DFT results

| formula | functional | remark | ΔH of reaction at 298 K [kJ/mol] |
|---|---|---|---|
| homogeneous gas reaction in which RuH(O)F3 and BH3 swap ligands to yield RuH2(O)F2 and BH2F | r2SCAN-D4//ωB97X-D3(BJ) | not checked against measurements; a species has a lower, rearranged form | -165.5 |